We ran band alignment in G0W0 (on r²SCAN's bands) on Al2(CN2)3(01-12) (space group #167) and found that its ionisation energy by G0W0 at the most stable face is 8.56 eV and its electron affinity by G0W0 is 3.01 eV.

We ran RPBE on Y3Zn11(123) (space group #71) and found that its adsorption energy of OH by RPBE is -1.18 eV, its adsorption energy of Cl by RPBE is -1.87 eV and its adsorption energy of Cl less that of OH by RPBE is -0.689 eV.

We ran DFT-PBEsol on Mg3Nb6O11 (space group #164) and found that its magnetic moment is 0.0 μB/atom.

When Ca32Ti7MoN32(1-10) (space group #1) is calculated with DFT-r2SCAN, the surface energy is 0.9 J/m2.

We ran DFT-HSE06 on InAsTe (space group Pnma) and found that its calculated least direct gap is 0.77 eV and its calculated band gap with spin-orbit coupling is 0.70 eV.

We ran DFT-r2SCAN on Hf3PtN(011) (space group #63) and found that its surface energy is 2.2 J/m2.

We ran RPBE on the (102) surface of Zn3BeSe4 (space group I-42m) and found that its adsorption energy of H by RPBE is 1.89 eV.

When Zr7GeO16 (space group #1) is calculated with DFT-r2SCAN, the bulk modulus is 186 GPa.

We ran r²SCAN+U on Ba7Ti20IrO36 (space group #1) and found that its density is 5.58 g/cm³ and its energy above competing phases is 173 meV/atom.

We ran B3LYP on weberite-type La3TaO7 (space group #63) and found that its volume is 15 Å³/atom.

When Ca3Zn2P4 (space group #12) is calculated with DFT-r2SCAN, the volume is 20 Å³/atom.

When ZnSiF6 (space group #148) is calculated with r²SCAN+rVV10, the bulk modulus is 48 GPa.

We ran DFT-r2SCAN on CaAl28O42 (space group #148) (non-spin-polarized) and found that its volume is 9 Å³/atom.

We ran DFT-PBEsol on SrLaNi8B2(20-21) (space group #191) (non-spin-polarized) and found that its surface energy is 1.9 J/m2.

When MgSc2Te4 (space group #12) is calculated with r²SCAN+rVV10, the magnetic moment is 0.0 μB/atom.

We ran r²SCAN+rVV10 on Ca4Ti3O10 (space group Pbca) and found that its shear modulus is 90 GPa and its Young's modulus is 229 GPa.